| Crystal | Space group | System | Theory | Result |
|---|---|---|---|---|
| 21R-CSi | - | +4.5% shear, axes [11̄00] and [112̄0] | r2SCAN meta-GGA | average nearest-neighbor distance 1.869 angstrom; smallest first-neighbour distance of silicon 1.868 angstrom; longest center-to-vertex distance in the Si coordination polyhedron 1.904 angstrom |
| Br₂Cl₄K₂Mn | I4/mmm, No. 139 | under uniaxial strain of +2.4% in the [001] direction, other dimensions fixed | DFT (PBEsol) | average nearest-neighbor distance 2.562 angstrom; smallest first-neighbour distance of bromine 2.444 angstrom; longest center-to-vertex distance in the Br coordination polyhedron 2.444 angstrom |
| LaO₈RuSr₃Zn | Amm2, No. 38 | under biaxial strain of +1.6% in the (100) plane, other dimensions fixed | r2SCAN meta-GGA | average nearest-neighbor distance 2.136 angstrom; smallest first-neighbour distance of oxygen 1.930 angstrom; longest center-to-vertex distance in the O coordination polyhedron 2.416 angstrom |
| Al₃NbRu₂ | P4/mmm, No. 123 | +3.38% shear, axes [001] and [100] | r2SCAN meta-GGA | average nearest-neighbor distance 2.568 angstrom; smallest first-neighbour distance of aluminum 2.500 angstrom; longest center-to-vertex distance in the Al coordination polyhedron 2.983 angstrom |
| Cu₂Si₂U | P4/nmm, No. 129 | under biaxial strain of +3% in the (100) plane, other dimensions fixed | DFT (PBEsol) | average nearest-neighbor distance 2.504 angstrom; smallest first-neighbour distance of uranium 3.078 angstrom; longest center-to-vertex distance in the U coordination polyhedron 3.230 angstrom |
| Sc3Ni4Zn2 | C2/m | on the lattice of Sc3Pd4Zn2 | r2SCAN meta-GGA | average nearest-neighbor distance 2.576 angstrom; mean distance between the Ni site and its first-shell neighbors 2.926 angstrom |
| F₃GaV | Pm3̄m, No. 221 | under biaxial strain of +2% in the (001) plane, other dimensions fixed | HSE06 hybrid DFT | average nearest-neighbor distance 2.267 angstrom; smallest first-neighbour distance of fluorine 2.073 angstrom; longest center-to-vertex distance in the F coordination polyhedron 2.114 angstrom |
| S₃V | P1̄, No. 2 | +1.5% shear, axes [100] and [010] | rVV10 | average nearest-neighbor distance 2.224 angstrom; smallest first-neighbour distance of vanadium 2.425 angstrom; longest center-to-vertex distance in the V coordination polyhedron 2.629 angstrom |